[PBEsol on rescaled r²SCAN geometries] tetragonal copper dialuminide (CuAl₂) in I4/mcm, no. 140, S interstitial, in 1 bar H₂S + 1 bar H₂, provided no compound precipitates (remark: not checked against measurements): base-10 logarithm of the solid solubility of sulfur at 100 °C in atoms per matrix atom = -11.1, base-10 logarithm of the solid solubility of sulfur at 400 °C in atoms per matrix atom = -7.5, base-10 logarithm of the solid solubility of sulfur at 800 °C in atoms per matrix atom = -5.8
[r²SCAN] cubic ruthenium monosilicide (RuSi) in Pm3̄m, no. 221, S interstitial, in 1 bar H₂S + 1 bar H₂, provided no compound precipitates (remark: not checked against measurements; the small cell strains the interstitial, raising its energy): base-10 logarithm of the solid solubility of sulfur at 100 °C in atoms per matrix atom = -95.3, base-10 logarithm of the solid solubility of sulfur at 400 °C in atoms per matrix atom = -53.8, base-10 logarithm of the solid solubility of sulfur at 800 °C in atoms per matrix atom = -34.4
[r²SCAN] cubic metallic rhodium (Rh) in Fm3̄m, no. 225, S bound to a monovacancy, equilibrated vacancies, P_H₂S = P_H₂ = 1 bar, provided no compound phase forms (remark: not checked against measurements): base-10 logarithm of the solid solubility of sulfur at 100 °C in atoms per matrix atom = -16.7, base-10 logarithm of the solid solubility of sulfur at 400 °C in atoms per matrix atom = -9.8, base-10 logarithm of the solid solubility of sulfur at 800 °C in atoms per matrix atom = -6.4
[r²SCAN] Ir in Fm-3m, interstitial S, under 1 bar each of H2S and H2, if no compound forms (remark: not checked against measurements; the small cell strains the interstitial, raising its energy): base-10 logarithm of the solid solubility of sulfur at 100 °C in atoms per matrix atom = -74.0, base-10 logarithm of the solid solubility of sulfur at 400 °C in atoms per matrix atom = -42.4, base-10 logarithm of the solid solubility of sulfur at 800 °C in atoms per matrix atom = -27.6